low-density amorphous InGaZnO4 (4.75 g/cm³), Zn atom (bonded to 3 O at 1.85 to 1.89 Å), pristine structure from quench run 1; r2SCAN (remark: such values missed their lab check; a learned potential made the glass); ⁶⁷Zn NQCC (C_Q) 58.9 MHz; EFG tensor asymmetry 0.16